Calculated properties

Calculations on cubic MgNiO$_{2}$ [Fd-3m, no. 227] with r2SCAN+U yield a modulus of rigidity of 121 GPa and a Young's modulus E of 300 GPa.
With MPB, on r2SCAN+rVV10 with the gap of HSE06, we obtain for rhombohedral perovskite HgO$_{3}$Ti [R3c, no. 161] a minimum waveguide pitch (two guides, λ = 633 nm) of 652 nm.
With HSE06+D3, we obtain for Y3AlS6 [Cmc21] a calculated direct band gap of 3.15 eV, a ρ of 3.71 g/cm^3 and an energy relative to competing phases of 19 meV per atom.
Calculations on orthorhombic AsGeP [Pbam, no. 55] (temperature: 900, bands: hse06, carriers: holes, doping: 19) with r2SCAN's bands fitted to HSE06's (with spin-orbit coupling) yield a HSE06 band gap of the underlying bands, including spin–orbit coupling of 1.96 eV.